Within transition-state theory on CCSD(T)//PBE0-D3(BJ) with Lindemann falloff, the gas-phase reaction Al(CH3CH(CH2)CH3)2Br → Al(CH3CH(CH2)CH3)(CH3)Br + CH3CHCH2 (remark: the same calculation in ωB97M-V missed its lab check on main-group rates) is found to have a log10 of the pressure-dependent rate constant in s⁻¹ at 300 °C and 100 Pa of N<sub>2</sub> of -1.3.

O out-diffusion at the Ru(0001) surface (1.7 O atoms/nm², from the lowest-energy site at a depth of 2.15–4.3 Å to the lowest-energy site within 2.15 Å below the surface) was studied in RPBE + harmonic transition-state theory on rescaled rev-vdW-DF2 geometries and vibrations, where its decadic logarithm of the 200 °C rate coefficient in s⁻¹ equals -6.7, its decadic logarithm of the 300 °C rate coefficient in s⁻¹ equals -3.2 and its decadic logarithm of the 400 °C rate coefficient in s⁻¹ equals -0.8.

Within transition-state theory on PBE0-D3(BJ) with Lindemann falloff, the gas-phase reaction AlH2(CH2CHCH2) → AlH + CH3CHCH2 (remark: the same calculation in ωB97M-V missed its lab check on main-group rates; the saddle lies below the separated products) is found to have a log10 of the pressure-dependent rate constant in s⁻¹ at 300 °C and 100 Pa of N<sub>2</sub> of 2.0.

Within r2SCAN+rVV10 + harmonic transition-state theory on rescaled rev-vdW-DF2 geometries and vibrations, N diffusion into the stepped Mo(321) surface (1.8 N atoms/nm², from the lowest-energy site within 2.15 Å below the surface to the lowest-energy site at a depth of 2.15–4.3 Å) is found to have a decadic logarithm of the 200 °C rate coefficient in s⁻¹ of -1.9, a decadic logarithm of the 300 °C rate coefficient in s⁻¹ of 0.7 and a decadic logarithm of the 400 °C rate coefficient in s⁻¹ of 2.5.

inward diffusion of N at the Ta(110) surface (1.6 N atoms/nm², from its most stable site on the surface to that up to 2.15 Å deep) was studied in r2SCAN+rVV10 + harmonic transition-state theory on rescaled rev-vdW-DF2 geometries and vibrations, where its decadic logarithm of the 200 °C rate coefficient in s⁻¹ equals -3.0, its decadic logarithm of the 300 °C rate coefficient in s⁻¹ equals -0.2 and its decadic logarithm of the 400 °C rate coefficient in s⁻¹ equals 1.8.

the gas-phase reaction Al(CH3CH(CH3)O)(C2H5)2 → Al(C2H5)2(CH3) + CH3CHO was studied in transition-state theory on CCSD(T)//PBE0-D3(BJ) with Lindemann falloff (remark: the same calculation in ωB97M-V missed its lab check on main-group rates; the saddle lies below the separated products), where its log10 of the pressure-dependent rate constant in s⁻¹ at 300 °C and 100 Pa of N<sub>2</sub> equals -2.2.

The reaction Si-O + H2O → Si-OH + H-O of one molecule with one Si-O bond in OSG (SiCOH) with two methyl groups per three Si atoms (modeled as Si<sub>27</sub>C<sub>18</sub>O<sub>45</sub>H<sub>54</sub>) (at a typical Si–O–Si linkage of 145°, breaking bond 1.63 Å, target Si bonded to 3 O and 1 C, leaving O to 2 Si) was studied in transition-state theory on r2SCAN+rVV10 (remark: not checked against measurements; the glass is a bond-switching model; may be several orders of magnitude too high; no tunnelling or back reaction), where its log10 of the reaction rate constant k in s⁻¹ at 25 °C, starting from the molecular precursor state beside the bond equals -18.2 and its base-10 logarithm of the per-bond reaction rate in s⁻¹ under equilibrium with the gas phase (p = 1 bar, T = 25 °C) equals -18.3.

Within transition-state theory on r2SCAN+rVV10, the reaction Al-O + NH3 → Al-NH2 + H-O of one molecule with one Al-O bond in amorphous HfAl2O5 (at one 1.8 Å bond picked for a low transition state, with the attacked Al bonded to 4 O, and the leaving O to 3 Al at angles of 120° and 131° to the bond) (remark: not checked against measurements; a learned potential made the glass; other bonds change too; may be several orders of magnitude too high; the search is unsure in glasses with a metal; includes the molecule's move from another atom, where it may react more easily; no tunnelling or back reaction) is found to have a log10 of the reaction rate constant k in s⁻¹ at 25 °C, starting from the molecular precursor state beside the bond of 10.0.

Within r2SCAN+rVV10 + harmonic transition-state theory on rescaled rev-vdW-DF2 geometries and vibrations, F migration (inward) at CoSi<sub>2</sub>(111) (Si termination) (10.1 fluorine adatoms per square nanometer (5 per cell), all left on the surface but the most weakly bound, which moves from its best buried site no deeper than 2.58 Å to its best site 2.58 to 5.16 Å deep) (remark: not checked against measurements; the thin clean slab is slightly more stable with its upper planes slid; a whole plane shifted sideways, so it may depend on the slab's size; metastable, as a structure with a displaced host atom lies lower) is found to have a decadic logarithm of the 200 °C rate coefficient in s⁻¹ of 6.6, a decadic logarithm of the 300 °C rate coefficient in s⁻¹ of 7.7 and a decadic logarithm of the 400 °C rate coefficient in s⁻¹ of 8.4.

Within RPBE + harmonic transition-state theory on rescaled rev-vdW-DF2 geometries and vibrations, H migration at Rh(111) (toward the bulk) (the most weakly bound atom of an adsorbed layer of 10.6 H atoms/nm² (6 per cell), with the others left on the surface, from its most stable site on the surface to that up to 2.15 Å deep, no tunneling) (remark: not checked against measurements) is found to have a decadic logarithm of the 200 °C rate coefficient in s⁻¹ of 4.8, a decadic logarithm of the 300 °C rate coefficient in s⁻¹ of 6.3 and a decadic logarithm of the 400 °C rate coefficient in s⁻¹ of 7.3.

outward migration of atomic nitrogen at the aluminum-terminated (110) surface of Al<sub>3</sub>Ta (absorbed N (up to 2.15 Å deep) to adsorbed, each in its lowest-energy site, 1.4 atoms/nm²) was studied in rev-vdW-DF2 + harmonic transition-state theory (remark: not checked against measurements; a lower route may have been missed), where its decadic logarithm of the 200 °C rate coefficient in s⁻¹ equals 4.1, its decadic logarithm of the 300 °C rate coefficient in s⁻¹ equals 5.6 and its decadic logarithm of the 400 °C rate coefficient in s⁻¹ equals 6.6.

the gas-phase reaction Zr(CH3O)(MeCp)2(CH3) → Zr(cyclo[C(CH2)CHCHCHCH])(MeCp)(CH3) + CH3OH was studied in transition-state theory on r2SCAN-D4//PBE0-D3(BJ) with Lindemann falloff (remark: the same calculation in ωB97M-V missed its lab check on main-group rates; the saddle lies below the separated products), where its log10 of the pressure-dependent rate constant in s⁻¹ at 300 °C and 100 Pa of N<sub>2</sub> equals -4.0.